DFT-r2SCAN gives GaMoNb [No. 107] a 11 component of the elastic stiffness tensor in Voigt notation of 294 GPa, a 12 component of the elastic stiffness tensor in Voigt notation of 144 GPa, a 13 component of the elastic stiffness tensor in Voigt notation of 131 GPa, a 33 component of the elastic stiffness tensor in Voigt notation of 331 GPa, a 44 component of the elastic stiffness tensor in Voigt notation of 88.9 GPa and a 66 component of the elastic stiffness tensor in Voigt notation of 127 GPa.
r²SCAN+rVV10 predicts that Sc₂MnRb₂Se₆ [No. 12] has an effective mass of electrons along the crystallographic b axis of 1.3 m₀, an electron mass 4° off the a-axis of 1.8 m₀ and an electron effective mass in a direction tilted 4 degrees from the perpendicular to the ab plane of 6.0 m₀.
DFT-r2SCAN gives Al₂PdLa [No. 63] a hyperbolic bandwidth of 0.00 eV and a ⟨ε_2^inter⟩ (800–2500 nm) of 31.
DFT-r2SCAN gives EuRhP₂O₈ [No. 12] an atomic volume of 12.2 A^3/atom.
DFT-r2SCAN predicts that GaPtF₆ [No. 2] has a DOS effective mass m_d* of the conduction band of 8.2 m₀, a 300 K effective density of conduction-band states N_C of 5.9e+20 per cm³, an energy difference from the first conduction band to the next with the same spin of 0.09 eV, an effective mass of holes of 20 m₀, a hole DOS effective mass of 17 m₀ and a hole effective density of states (Nv) at 300 K of 1.7e+21 per cm³.
r²SCAN+U gives TlSnVF6 [P1] a formation energy of -2.65 eV/atom.
DFT-r2SCAN gives ZnRhRuY₂ [No. 44] a reflectance (λ = 450 nm) of 51 %, a reflectance (λ = 550 nm) of 47 %, a reflectance (λ = 633 nm) of 52 % and a reflectance (λ = 650 nm) of 52 %.
DFT-r2SCAN predicts that Al₂CuZr₆ [No. 189] has an unscreened Drude plasma frequency ħω_p of 3.91 eV, a minimum unscreened ħω_p over polarizations of 2.44 eV, a position of the lowest plasmon resonance of 15.75 eV, a LSPR quality factor −ε′/ε″ (λ = 633 nm) of 0.09, a solar absorptance of an opaque sample of 42 % and a luminous transmittance of a 10 nm thick film of 22 %.
DFT-r2SCAN gives Sn₃Ir₂MgCa₂ [No. 8] an atomic volume of 22.2 A^3/atom.
r²SCAN+rVV10 gives GdBrCl₂ [No. 12] an atomic volume of 32.3 A^3/atom.
DFT-r2SCAN predicts that MgPt(BO3)2 [R-3] has an effective mass of electrons of 3.50 m₀.
DFT-r2SCAN gives Sn₃ZnIr₄Y₂ [No. 115] an imaginary part of the interband dielectric function at 3 eV of 13 and an imaginary part of the interband dielectric function at 5 eV of 8.3.
DFT-r2SCAN predicts that LiLaAmSbO6 [P-1] has an occupation n_5f per Am atom of 6.2, a band center ε_5f − E_VBM of occupied Am states of -0.63 eV, an occupation n_5s per Sb atom of 0.7, a band center ε_5s − E_VBM of occupied Sb states of -8.93 eV, an occupation n_5p per Sb atom of 1.0 and a band center ε_5p − E_VBM of occupied Sb states of -5.80 eV.
DFT-HSE06 gives Rb3SiF7 [P4/mbm] a calculated direct gap E_g^dir of 8.06 eV and a calculated band gap including spin-orbit coupling of 8.05 eV.
r²SCAN+rVV10 gives RuLa₄Cl₅ [No. 12] a shortest La–Ru bond length of 2.55 Å and a shortest La–Cl bond length of 2.88 Å.
r²SCAN+rVV10 gives AuLa₄Br₅ [No. 12] an occupation n_5d per La atom of 2.0, a La 5d-band center vs. E_F (occupied states) of -2.62 eV, an occupation n_4f per La atom of 0.2, a La 4f-band center vs. E_F (occupied states) of -2.96 eV, an occupation n_5d per Au atom of 9.3 and an Au 5d-band center vs. E_F (occupied states) of -5.36 eV.